GGA-PBEsol run on Ge-doped antipolar orthorhombic Pbca ZrO2 with 6.25% of the cation sites occupied by Ge, clamped to the polar phase's (001) plane at 0% biaxial strain, in its own lowest orientation, one quasi-random Zr30Ge2O64 cell (remark: not checked against measurements) finished: shortest axis of the pseudocubic unit cell = 4.999 Å, intermediate pseudocubic lattice constant = 5.033 Å, long-axis lattice parameter of the pseudocubic cell = 5.279 Å
r²SCAN run on tetragonal P42/nmc Hf0.5Zr0.5O2 with Gd substituting 6.25% of the cation sites and charge-compensating vacancies on 1.56% of the O sites, clamped to the polar phase's (111) plane at 0% biaxial strain, in its own lowest orientation, one quasi-random Hf15Zr15Gd2O63 cell (remark: not checked against measurements; the tetragonal cell is distorted, and is tetragonal only on average) finished: shortest axis of the pseudocubic unit cell = 5.118 Å, intermediate pseudocubic lattice constant = 5.135 Å, long-axis lattice parameter of the pseudocubic cell = 5.182 Å